Simulation summary

With PBEsol on HSE06 geometries, we obtain for Sn_Si-Al_Si in α-quartz silica (charge +1, spin 1, about C1 symmetry, nucleus: Si with 4 O at 1.59 to 1.68 Å, 4.39 Å from the atom with the most spin) (remark: HSE06, which gave the structure, may spread the hole too far) a net spin on the atom (in its Voronoi cell) of -0.008 electrons.
Calculations on the attack of aqueous NH2O⁻ that breaks the Si–Si bond of the Si cluster model SiH3-SiH3 (3 additional explicit water molecules, 1 M etchant, associative mechanism) with ωB97M-V/C-PCM//B3LYP-D4 (remark: this method missed its lab check; no saddle was found, so a constrained structure stands in for it) yield a Gibbs energy of the first transition state relative to the separated reactants (Si-O forms, 25 °C) of 21.2 kJ/mol.
Calculations on an O atom (bonded to 3 Ga; 3.12 Å from the defect) at interstitial H (charge +1; as a hydroxyl; nearest metals Ga at 2.3 Å, Ga at 2.3 Å, Ga at 2.5 Å, Ga at 2.5 Å and Ga at 3.1 Å) in amorphous Ga2O3 with HSE06 on r2SCAN geometries (remark: such values missed their lab check; a learned potential made the glass) yield a quadrupole coupling C_Q of ¹⁷O of 4.42 MHz.
With optB88-vdW//rev-vdW-DF2, we obtain for the reaction Rh(C2H4)2(Cp)* → Rh(C2H4)(Cp)* + C2H4* on Rh(100) (remark: this method puts whole depositions too far uphill; an adsorbate's ring lies on the surface, and has nearly left its metal; a bond is so stretched that an adsorbate may be little more than its pieces; a pose with a barely broken bond is lower) a reaction energy (each species adsorbed separately) of -0.99 eV.
Calculations on NO(ads) on Ni2Al3(10-11) with Al termination with r2SCAN+rVV10//rev-vdW-DF2 (remark: the same calculation in rev-vdW-DF2 missed its lab check) yield an adsorption energy (negative if bound) of -4.38 eV and a formation energy (against NH3(g), H2O(g) and H2(g)) of 0.07 eV.
Calculations on the fluorine-on-oxygen substitutional defect in In2O3 (amorphous) (replacing O that was bonded to In at 2.12, 2.12, 2.18 and 2.25 Å, Fermi energy at the conduction band edge, with respect to ½F2 and ½O2) with HSE06 (remark: a learned potential made the glass; not checked against measurements; one site in one model) yield a formation energy (charge +1) of -1.50 eV.
Calculations on B_Ge in α-quartz germanium dioxide (M_tot = 2 μ_B at q = +1, M_tot = 1 μ_B at q = 0, metastable state at q = 0) with DD-r2SCAN (remark: the same atoms are lower as another defect; the carrier changes its orbital on the way; a real capture probably passes through an excited state; such barriers missed their lab check, and real ones can be far lower) yield a Marcus capture barrier (hole capture at charge 0) of 0.00 eV.
Calculations on V_Si-Sc_Si in 4H-silicon carbide (on a hexagonal Si lattice site and a quasi-cubic Si lattice site, respectively, total spin moment 3 μB in the -2 charge state and 2 μB in the -3 charge state) with HISS (remark: the same atoms are lower as another defect; the spin is unsure; the pair isn't bound at some charges; from an extrapolated curve; such barriers missed their lab check, and real ones can be far lower) yield a classical capture barrier from the configuration-coordinate curves (electron capture at charge -2) of 0.03 eV.
With RPBE//rev-vdW-DF2, we obtain for the reaction AlH(N(CH3)2)2* → Al(N(CH3)2)2* + H* on Al-terminated NiAl(100) (remark: this method puts whole depositions too far uphill) a reaction energy (each species adsorbed separately) of -0.02 eV.
With r2SCAN ΔSCF, we obtain for an O atom (neighbours Ga at 1.81 Å (which has 4 O), Ga at 1.92 Å (6 O), Ga at 1.94 Å (5 O)) in non-crystalline In–Ga–Zn oxide with [In]:[Ga]:[Zn] = 1:4:1 (undefected host, quenched structure no. 4) (remark: not checked against measurements; a learned potential made the glass) a core-level O 1s binding-energy shift (relative to its element's mean in the defect-free film) of 0.15 eV.
Calculations on the aqueous cleavage of the Si-F bond of Si(SiH3)3-F (a cluster model of silicon after a halogen's etch) by HO2⁻ (keeping its O-O bond) (3 additional explicit water molecules, 1 M etchant, associative mechanism) with DLPNO-CCSD(T)/CBS//B3LYP-D4 plus ωB97M-V/SMD solvation (remark: this method missed its lab check; another of the molecules may react from a side branch more easily) yield a Gibbs energy barrier at 25 °C (largest rise from the reactants or any minimum reached first) of 40.2 kJ/mol.
With LC-ωPBE-D3(BJ)/SMD//B3LYP-D4, we obtain for the aqueous cleavage of the Si-N bond of Si(OH)3-NHSi(OH)3 (a cluster model of silicon nitride) by the HO2⁻ anion with its O-O bond intact (3 additional explicit water molecules, 1 M etchant, associative mechanism) (remark: this method missed its lab check) a Gibbs energy of the product complex relative to the separated reactants (25 °C) of -38.4 kJ/mol.
With r2SCAN, we obtain for a Ga atom (neighbours O at 1.84, 1.92, 1.96 and 2.21 Å; H at 1.58 Å; nearest metal Ga at 3.14 Å; 1.58 Å from the defect) at an O vacancy holding two H (charge 0; as two H on metals; the missing O was bonded to 2 In and 1 Ga; nearest metals Ga at 1.9 Å, Ga at 2.7 Å, In at 2.9 Å, Ga at 3.2 Å and In at 3.3 Å) in amorphous In-Ga oxide (In:Ga = 1:2) (remark: not checked against measurements; a learned potential made the glass; with the core hole its sign may differ) an initial-state Ga 1s binding-energy shift (relative to its element's mean in the defect-free film) of -0.56 eV and an initial-state Ga 1s binding-energy shift (relative to the same atom without the defect) of -0.42 eV.
Calculations on a Si dangling bond (backed by three O) near the interface of SiO2 on Si(001) (model 4) (3.8 Å into the amorphous SiO2 from interface 1, total charge +1, reaction: Si-H + H on an anion → bare Si + H2) with r2SCAN (remark: one path at one site in one model; the bonds that change differ from those named; the reactants have a lower arrangement; only H's modes are counted; the same calculation in HSE06 missed its lab check) yield a zero-point correction to the forward barrier (with hydrogen) of -0.132 eV, a zero-point correction to the forward barrier (with deuterium) of -0.094 eV, a zero-point correction to the reverse barrier (with hydrogen) of 0.052 eV, a zero-point correction to the reverse barrier (with deuterium) of 0.037 eV, a zero-point correction to the reaction energy (with hydrogen) of -0.185 eV and a zero-point correction to the reaction energy (with deuterium) of -0.131 eV.
Calculations on Re_W in monoclinic tungsten trioxide (space group P21/c) with r2SCAN yield a Bader charge of the Re atom (defect charge +1) of 3.17 e.
Calculations on Bi solute in orthorhombic titanium disilicide (space group Cmcm) (element-rich limits at μi = μi(pure element) or where a vacancy formation energy reaches zero, other compounds neglected) with r2SCAN (remark: this method missed its lab check) yield an equilibrium activation energy of diffusion by Si vacancies, from its most stable site (Ti-rich) of 0.36 eV and an equilibrium activation energy of diffusion by Si vacancies, from its most stable site (Si-rich) of 1.07 eV.
With HSE06-D3(BJ)//r2SCAN+rVV10, we obtain for the etch step (*Ge)2(*GeH)Ge• + HCl(g) → (*Ge)2(*GeH)GeCl + H(g) (the dangling bond taking Cl from HCl) on Ge(100)-(2×1), with one H on each dimer atom (1.28 nm² cell) (remark: its k-points omit Γ, so the gap may be too wide) a calculated gap of the thin slab with its surface states (before the step) of 1.09 eV, a highest occupied level of the slab (before the step, relative to vacuum) of -5.11 eV, a lowest unoccupied level of the slab (before the step, relative to vacuum) of -4.02 eV, a calculated gap of the thin slab with its surface states (at the transition state) of 1.75 eV, a calculated gap of the thin slab with its surface states (after the step, with any gaseous product gone) of 1.75 eV and a highest occupied level of the slab (after the step, with any gaseous product gone, relative to vacuum) of -5.42 eV.
Calculations on the bound Br–vacancy pair, with the vacancy on the W site, in hexagonal tungsten carbide (space group P-6m2) with PBEsol on rescaled r2SCAN geometries (remark: not checked against measurements; the small cell strains the interstitial, raising its energy) yield a log10 of the vacancies per host atom needed to trap half of the Br (100 °C) of -111.6, a log10 of the vacancies per host atom needed to trap half of the Br (400 °C) of -62.3 and a log10 of the vacancies per host atom needed to trap half of the Br (800 °C) of -39.4.
Calculations on the reactant complex of the gas-phase abstraction Pt(MeCp)(CH3)3 + F → Pt(MeCp)(CH2)(CH3)2 + HF (doublet) with ωB97X-D3(BJ) yield an entropy at 298 K and 1 bar relative to the separated reactants of -113.6 J/(mol K), a Pt-F distance (additional bond between the two reactants) of 2.04 Å, a Pt-F Mayer bond order (additional bond between the two reactants) of 0.50, a total Hirshfeld charge on the first reactant's atoms of 0.40 e and a net spin population on the first reactant's atoms of 0.98.
Calculations on F-doped Zn2SnO4 (P4122), 3.12% F_O, 1.5×10²¹ cm⁻³ (ordered neutral dopants, site coordinated by 3 Zn + 1 Sn, undoped-host r2SCAN lattice, point symmetry 1, no SOC) with r2SCAN (remark: the same calculation in HSE06 missed its lab check; another form is close in energy, and other methods may prefer it) yield a calculated change in the band gap on doping (between the host-like band edges) of -0.074 eV.
With RPBE on rescaled r2SCAN geometries, we obtain for a freestanding NW (wire axis ∥ [100], D = 0.6 nm) of cubic AlSc (space group Pm-3m) (wire stoichiometry Al3Sc2, 5 atoms in the 1D unit cell, temperature 300 K, axial current flow) (remark: not checked against measurements; functionals differ widely on its moments) a ballistic conductance of 2.81 G₀, a ballistic conductance per cross-sectional area of 0.747 ×10¹⁵ S/m², a ratio to the bulk's ballistic conductance per area of 1.97, a ratio to the bulk's conductivity (at the same constant relaxation time) of 1.28 and a share of the ballistic conductance in the majority spin channel of 44 %.
With r2SCAN, we obtain for Be on In's site at the P core of the Lomer edge dislocation in InP (space group F-43m) (Burgers vector 1/2⟨110⟩, line along ⟨110⟩, glide plane (001), core structure: 5/7 ring, one defect per 16.7 Å of line) (remark: the crystal between the cell's cores is strongly sheared) a distance from Be to its nearest atom (at the core, charge -1) of 2.16 Å, a Löwdin charge of Be (at the core, charge -1) of 1.40 e, a distance of its best site from the core's centre (charge -1) of 4.7 Å and an excess Voronoi volume of its best site in the clean core (charge -1) of -8.1 %.
Calculations on an O atom (bonded to 2 Ga and 1 Zn; 3.52 Å from the defect) at interstitial H (charge -1; as a hydroxyl; nearest metals Zn at 2.5 Å, Zn at 2.5 Å, Zn at 2.8 Å, Zn at 2.9 Å and Ga at 3.0 Å) in amorphous gallium zinc oxide with an atomic Ga:Zn ratio of 1:5 with r2SCAN (remark: such values missed their lab check; a learned potential made the glass; metals trap two of the electrons, and in HSE06 such forms are almost never as stable as charge +1; includes a lasting rearrangement of the glass) yield a quadrupole coupling C_Q of ¹⁷O of 5.12 MHz and a field-gradient asymmetry η of 0.23.
Calculations on an O atom (bonded to 3 In and 1 Ga at 1.89 to 2.33 Å) in amorphous indium gallium oxide with an atomic In:Ga ratio of 2:1 (undefected host, quenched structure no. 4) with r2SCAN (remark: such values missed their lab check; a learned potential made the glass) yield a quadrupole coupling C_Q of ¹⁷O of 3.14 MHz and a field-gradient asymmetry η of 0.26.